First-principles data

molybdenite (MoS2) (P6_3/mmc), (Re_Mo–Se_S) defect complex, 2H polytype, at the measured lattice, charge -1, atom: Re with 5 S at 2.34 to 2.42 Å, 1 Se at 2.54 Å and 2 Mo at 2.95 to 2.99 Å, part of the defect
functional: r2SCAN ΔSCF
remark: such values missed their lab check, which had only other elements; the frozen core may make Re's shifts too large
ΔEB(Re 4f) relative to Re_Mo (q = +1): -1.74 eV
Re 4f initial-state CLS vs. Re_Mo (q = +1): -1.66 eV
core-hole screening contribution to the Re 4f binding-energy shift with respect to substitutional Re_Mo with charge +1: -0.08 eV